Simulation summary

gas-phase reaction ZrCl3(NHtBu) → ZrCl3 + NHtBu
functional: PBE0-D3(BJ)
remark: not checked against measurements
bond dissociation enthalpy (BDE) at 298 K: 395.7 kJ mol⁻¹
ΔS of reaction at T = 298 K and p = 1 bar: 186 J/(mol K)

gas-phase reaction HfEt(NMe2)3 → HfEt(NMe2)2 + NMe2
functional: PBE0-D3(BJ)
remark: not checked against measurements
bond dissociation enthalpy (BDE) at 298 K: 386.4 kJ mol⁻¹
ΔS of reaction at T = 298 K and p = 1 bar: 194 J/(mol K)

gas-phase reaction InEt2(hmds) → InEt2 + hmds, hmds: bis(trimethylsilyl)amido
functional: r2SCAN-D4//PBE0-D3(BJ)
remark: not checked against measurements
bond dissociation enthalpy (BDE) at 298 K: 326.6 kJ mol⁻¹

gas-phase reaction ScCl3(AsH3) → ScCl3 + AsH3
functional: ωB97M(2)//PBE0-D3(BJ)
remark: not checked against measurements
bond dissociation enthalpy (BDE) at 298 K: 80.9 kJ mol⁻¹

the gas-phase reaction SnMe3Cl → SnMe3 + Cl
functional: ωB97M-V//PBE0-D3(BJ)
bond dissociation enthalpy (BDE) at 298 K: 417.6 kJ mol⁻¹
reaction Gibbs energy, ΔrG, at T = 298 K and p = 1 bar: 378 kJ mol⁻¹
reaction Gibbs energy, ΔrG, at T = 500 K and p = 1 bar: 350 kJ mol⁻¹
reaction Gibbs energy, ΔrG, at T = 700 K and p = 1 bar: 322 kJ mol⁻¹

gas-phase reaction SCl → S + Cl
functional: ωB97M-V//PBE0-D3(BJ)
remark: not checked against measurements
bond dissociation enthalpy (BDE) at 298 K: 292.0 kJ mol⁻¹
reaction Gibbs energy, ΔrG, at T = 298 K and p = 1 bar: 263 kJ mol⁻¹
reaction Gibbs energy, ΔrG, at T = 500 K and p = 1 bar: 243 kJ mol⁻¹
reaction Gibbs energy, ΔrG, at T = 700 K and p = 1 bar: 222 kJ mol⁻¹

gas-phase reaction Ti(NMe2) → Ti + NMe2
functional: ωB97M(2)//PBE0-D3(BJ)
remark: not checked against measurements; a ground state's spin is unsure
bond dissociation enthalpy (BDE) at 298 K: 273.6 kJ mol⁻¹

gas-phase reaction B(nBu)Cl2 → BCl2 + nBu
functional: r2SCAN-D4//PBE0-D3(BJ)
remark: not checked against measurements
bond dissociation enthalpy (BDE) at 298 K: 393.9 kJ mol⁻¹

the gas-phase reaction Ir(EtCp)(C2H4)2 → Ir(C2H4)2 + EtCp
functional: CCSD(T)//PBE0-D3(BJ)
remark: not checked against measurements
bond dissociation enthalpy (BDE) at 298 K: 373.2 kJ mol⁻¹

gas-phase reaction Hf(iPr)Cl3 → HfCl3 + iPr
functional: ωB97M-V//PBE0-D3(BJ)
remark: not checked against measurements
bond dissociation enthalpy (BDE) at 298 K: 286.7 kJ mol⁻¹
reaction Gibbs energy, ΔrG, at T = 298 K and p = 1 bar: 234 kJ mol⁻¹
reaction Gibbs energy, ΔrG, at T = 500 K and p = 1 bar: 197 kJ mol⁻¹
reaction Gibbs energy, ΔrG, at T = 700 K and p = 1 bar: 161 kJ mol⁻¹

the gas-phase reaction Ag(NEtMe) → Ag + NEtMe
functional: ωB97M(2)//PBE0-D3(BJ)
remark: not checked against measurements
bond dissociation enthalpy (BDE) at 298 K: 125.8 kJ mol⁻¹

gas-phase reaction W(O)Me4 → W(O)Me3 + Me
functional: ωB97M(2)//PBE0-D3(BJ)
bond dissociation enthalpy (BDE) at 298 K: 196.8 kJ mol⁻¹

the gas-phase reaction Mo(SiMe3)F5 → MoF5 + SiMe3
functional: ωB97M(2)//PBE0-D3(BJ)
remark: not checked against measurements
bond dissociation enthalpy (BDE) at 298 K: 151.5 kJ mol⁻¹

gas-phase reaction HfCl3(OSiH3) → HfCl3 + OSiH3
functional: ωB97M-V//PBE0-D3(BJ)
remark: not checked against measurements
bond dissociation enthalpy (BDE) at 298 K: 577.3 kJ mol⁻¹
reaction Gibbs energy, ΔrG, at T = 298 K and p = 1 bar: 528 kJ mol⁻¹
reaction Gibbs energy, ΔrG, at T = 500 K and p = 1 bar: 493 kJ mol⁻¹
reaction Gibbs energy, ΔrG, at T = 700 K and p = 1 bar: 457 kJ mol⁻¹

the gas-phase reaction AsMe2(OSiMe3) → AsMe2 + OSiMe3
functional: ωB97M(2)//PBE0-D3(BJ)
remark: not checked against measurements
bond dissociation enthalpy (BDE) at 298 K: 374.0 kJ mol⁻¹

gas-phase reaction TiCpH3 → TiCpH2 + H
functional: PBE0-D3(BJ)
remark: not checked against measurements
bond dissociation enthalpy (BDE) at 298 K: 224.2 kJ mol⁻¹
ΔS of reaction at T = 298 K and p = 1 bar: 140 J/(mol K)